Simulation summary

[PBEsol ΔSCF on r2SCAN+rVV10 geometries] (2×2)-O_hcp/Ru(0001) at θ_O = 0.25, C atom (in C14H17Ru; bonded to 3 C and Ru; one of 2 alike) of the adsorbed product of the step Ru(EtCp)2 → C14H17Ru* + H* (Ru(EtCp)2 dissociates at a C-H bond of an ethyl's CH3), coverage 0.99 per nm² (remark: its lab check passed, but had no case like this; the product may have lower forms; the hole is probably overscreened in this small cell): C 1s core-level binding energy relative to EF (calibrated against one experimental peak) = 284.87 eV
[r2SCAN ΔSCF on r2SCAN+rVV10 geometries] dehydrated a-SiO2 (strained, exposed Si sites, 1.4 free OH nm⁻²), C atom (bonded to 3 H and Si; C-Si 1.85 Å) of intact adsorbed SiMe3(NHSiMe3), coverage 0.69 per nm² (remark: its lab check passed, but had no case like this; one small patch, and a learned potential made the glass; the surface is metastable, as it has a lower form): carbon 1s ionisation energy referred to the adsorbate-free surface's vacuum level after calibration against a single measured line = 289.87 eV
[B2GP-PLYP-D3(BJ)//ωB97X-D3(BJ)] F⁺ fragment ion production via e⁻ + IrOF3 → IrOF2 + F⁺ + 2e⁻ in the gas phase (remark: not checked against measurements): thermodynamic threshold (T = 0 K) = 20.35 eV
[HSE06 on r2SCAN geometries] a-Ga-Zn-O (cation ratio Ga:Zn = 5:1), O atom (bonded to 1 Ga and 3 Zn; 2.85 Å from the defect) at an O vacancy holding two H (charge 0; as two H on metals; the missing O was bonded to 2 Ga and 2 Zn; nearest metals Zn at 1.8 Å, Ga at 2.0 Å, Ga at 2.1 Å, Zn at 2.3 Å and Ga at 3.3 Å) (remark: such values missed their lab check; a learned potential made the glass; the sign means little, as η is near 1): ¹⁷O C_Q = 3.62 MHz
[r2SCAN+rVV10] Ir(111) surface, no adsorbates or surface termination groups, reaction GaMe3 → GaMe2* + Me* (dissociative adsorption), 1.02 nm² cell (remark: not checked against measurements): reaction energy from separated reactants to product = -2.32 eV
[HSE06-D3(BJ)//r2SCAN+rVV10] clean (110) surface of InAs, etch step HBr(g) → Br (on 1 In) + H (on 1 As) (HBr splitting its H-Br bond, starting over In and As), 1.57 nm² cell (remark: not checked against measurements): E(TS) − E(adsorbed state) = 0.24 eV, ETS − E_separated reactants = -0.21 eV, Ea,rev = 1.30 eV, overall barrier height, max(Ej − Ei) for state j after state i = 0.24 eV
[HSE06 ΔSCF on r2SCAN+rVV10 geometries] amorphous InGaZnO4 surface at a coverage of 6.9 OH per nm², Cl atom (in Cl3HOTa; bonded to Ta) of the adsorbed product of the step O-TaCl4* + H2O → O-TaCl3(OH)* + HCl (earlier: TaCl5 binds at O-H and loses Cl as HCl), coverage 0.86 per nm² (remark: not checked against measurements; one small patch, and a learned potential made the glass; the surface is metastable, as it has a lower form; the product may have lower forms): Cl 2p3/2 binding energy shift relative to the average over inequivalent Cl atoms bonded to Ta in gas-phase TaCl5 = -1.88 eV
[ωB97M-V/SMD//B3LYP-D4] second intermediate in the aqueous cleavage of the Hf-N bond of Hf(OH)3-NH2 (a cluster model of the oxidised surface of a nitride of Hf) by H2O2 (keeping its O-O bond), 3 further explicit waters, etchant at 1 mol/L, a path on which the metal first binds the new group; at this point: with the bond whole and a new group other than water on the metal: Hf-N Wiberg bond order (bond to the leaving group) = 0.34, partial charge on the central Hf from IAO population analysis = 1.67 e, partial charge on the leaving nitrogen from intrinsic atomic orbital analysis = -0.79 e
[CCSD(T)//ωB97X-D3(BJ)] I⁺ fragment ion production via e⁻ + C2F5I → C2F5 + I⁺ + 2e⁻ in the gas phase, parent molecule: pentafluoroiodoethane: thermodynamic threshold (T = 0 K) = 12.46 eV
[HSE06//r2SCAN+rVV10] Si0.5Ge0.5(100)-(2×1) bearing one H on each dimer atom, following adsorption of 4.9 HF per square nanometre, 1.23 nm² cell (remark: a rebuilt layer, which a real surface needn't reach; one random arrangement of the alloy; r2SCAN+rVV10 missed its lab check on level shifts): vacuum-referenced valence-band maximum (VBM) of the slab = -5.80 eV, LUMO level of the slab relative to vacuum = -3.73 eV
[ωB97M-V/C-PCM//B3LYP-D4] splitting of the Si–N linkage of Si(OSiH3)2(OH)-NHSiH3 (a molecular model of silicon oxynitride) by HF acting with the H3O⁺ cation in aqueous media, 3 further explicit waters, etchant at 1 mol/L, its parts already together, associative path (remark: this method missed its lab check; ωB97M-V's Si-N barriers are far below those from measured etch rates): Gibbs free energy barrier at 25 °C (largest rise from the reactants or any preceding minimum) = 23.1 kJ mol⁻¹, log10 of the pseudo-first-order Eyring rate constant per bond in s⁻¹ at 25 °C and 1 mol/L preassociated etchant = 8.7
[transition-state theory on RPBE//r2SCAN+rVV10] clean Si(001)-2×1, with one Sb atom just under the site, reaction AsH3(g) → AsH2* + H* (dissociative adsorption) at the two atoms of one dimer (bare Si and bare Si), 2.36 nm² cell (remark: r2SCAN+rVV10 missed its lab check on barriers; its electronic state is in doubt): lg(k/s⁻¹), adsorbed state → TS, at 800 °C = 10.2, lg(k/s⁻¹), adsorbed state → TS, at 1000 °C = 10.6